{"compound": "gaseous ReOF5", "system": "name: pentafluorooxorhenium", "method": "ωB97M-V//ωB97X-D3(BJ)", "Re 5d component of the MO hosting the attached electron after geometry relaxation of the anion [%]": 62, "F 2p component of the MO hosting the attached electron after geometry relaxation of the anion [%]": 34, "excess-electron orbital weight outside the occupied free-atom shells (relaxed anion) [%]": 4, "r.m.s. radius of the attached electron's orbital in the geometry-optimised anion [Å]": 1.4}
{"compound": "gaseous ReO3Br", "system": "name: bromotrioxorhenium", "method": "ωB97M-V//ωB97X-D3(BJ)", "Re 5d component of the MO hosting the attached electron after geometry relaxation of the anion [%]": 48, "O 2p component of the MO hosting the attached electron after geometry relaxation of the anion [%]": 37, "Br 4p component of the MO hosting the attached electron after geometry relaxation of the anion [%]": 8, "excess-electron orbital weight outside the occupied free-atom shells (relaxed anion) [%]": 4, "r.m.s. radius of the attached electron's orbital in the geometry-optimised anion [Å]": 1.6}
{"compound": "gaseous ReO3H", "system": "name: hydridotrioxorhenium", "method": "ωB97M-V//ωB97X-D3(BJ)", "Re 5d component of the MO hosting the attached electron after geometry relaxation of the anion [%]": 53, "O 2p component of the MO hosting the attached electron after geometry relaxation of the anion [%]": 43, "excess-electron orbital weight outside the occupied free-atom shells (relaxed anion) [%]": 4, "r.m.s. radius of the attached electron's orbital in the geometry-optimised anion [Å]": 1.5}
{"compound": "gaseous ReO2(OMe)", "system": "name: methoxodioxorhenium", "method": "ωB97M-V//ωB97X-D3(BJ)", "Re 5d component of the MO hosting the attached electron after geometry relaxation of the anion [%]": 68, "O 2p component of the MO hosting the attached electron after geometry relaxation of the anion [%]": 20, "Re 6s component of the MO hosting the attached electron after geometry relaxation of the anion [%]": 4, "excess-electron orbital weight outside the occupied free-atom shells (relaxed anion) [%]": 5, "r.m.s. radius of the attached electron's orbital in the geometry-optimised anion [Å]": 1.4}
{"compound": "gaseous ReO3(OMe)", "system": "name: methoxotrioxorhenium", "method": "ωB97M-V//ωB97X-D3(BJ)", "Re 5d component of the MO hosting the attached electron after geometry relaxation of the anion [%]": 50, "O 2p component of the MO hosting the attached electron after geometry relaxation of the anion [%]": 36, "Re 6s component of the MO hosting the attached electron after geometry relaxation of the anion [%]": 4, "excess-electron orbital weight outside the occupied free-atom shells (relaxed anion) [%]": 4, "r.m.s. radius of the attached electron's orbital in the geometry-optimised anion [Å]": 1.6}
{"compound": "gaseous Re(OH)4", "system": "name: tetrahydroxorhenium", "method": "ωB97M-V//ωB97X-D3(BJ)", "remark": "a ground state's spin is unsure", "Re 5d component of the MO hosting the attached electron after geometry relaxation of the anion [%]": 71, "O 2p component of the MO hosting the attached electron after geometry relaxation of the anion [%]": 26, "r.m.s. radius of the attached electron's orbital in the geometry-optimised anion [Å]": 1.4}
{"compound": "gaseous Re(OH)", "system": "name: hydroxorhenium", "method": "ωB97M-V//ωB97X-D3(BJ)", "Re 5d component of the MO hosting the attached electron after geometry relaxation of the anion [%]": 35, "Re 6s component of the MO hosting the attached electron after geometry relaxation of the anion [%]": 24, "O 2p component of the MO hosting the attached electron after geometry relaxation of the anion [%]": 15, "excess-electron orbital weight outside the occupied free-atom shells (relaxed anion) [%]": 24, "r.m.s. radius of the attached electron's orbital in the geometry-optimised anion [Å]": 2.0}
{"compound": "gaseous ReOF2", "system": "name: difluorooxorhenium", "method": "ωB97M-V//ωB97X-D3(BJ)", "remark": "a ground state's spin is unsure", "Re 5d component of the MO hosting the attached electron after geometry relaxation of the anion [%]": 52, "Re 6s component of the MO hosting the attached electron after geometry relaxation of the anion [%]": 24, "F 2p component of the MO hosting the attached electron after geometry relaxation of the anion [%]": 13, "O 2p component of the MO hosting the attached electron after geometry relaxation of the anion [%]": 8, "r.m.s. radius of the attached electron's orbital in the geometry-optimised anion [Å]": 1.5}
{"compound": "gaseous ReCl5", "system": "name: rhenium pentachloride", "method": "ωB97M-V//ωB97X-D3(BJ)", "Re 5d component of the MO hosting the attached electron after geometry relaxation of the anion [%]": 58, "Cl 3p component of the MO hosting the attached electron after geometry relaxation of the anion [%]": 40, "r.m.s. radius of the attached electron's orbital in the geometry-optimised anion [Å]": 1.8}